Calculated properties

Compound & Space group & Case & Functional & Result \\
\hline
HfTa2C2Si & P-3m1 & at 2.5 GPa & DFT (PBEsol) & mean density of states in a window of roughly ±0.2 eV centred on E$_{F}$ 0.572 states/eV per atom \\
As2 Cl2 Cr1 Zn3 & Cmm2, No. 35 & +4.5% [010]/[001] shear strain & DFT (PBEsol) & mean density of states in a window of roughly ±0.2 eV centred on E$_{F}$ 0.246 states/eV per atom; spin polarization near the Fermi level 83.72 %; max. atomic spin moment m$_{s}$ 3.303 μ_B; E(ε) − E(0) 3.233 meV atom⁻¹; tangential stress 1.170 GPa \\